Computed values

amorphous InGaZnO4 of low density (5.24 g/cm³), Zn atom (bonded to 4 O; to 5 O without the defect; 2.46 Å from the defect) at an O vacancy (charge 0; the missing O was bonded to 1 In, 1 Ga and 2 Zn; nearest metals Ga at 1.5 Å, In at 1.9 Å, Zn at 2.4 Å, Zn at 2.5 Å and Zn at 3.6 Å) | LAK on r²SCAN geometries (remark: such values missed their lab check; a learned potential made the glass) | C_Q (e²qQ/h) of ⁶⁷Zn: -8.1 MHz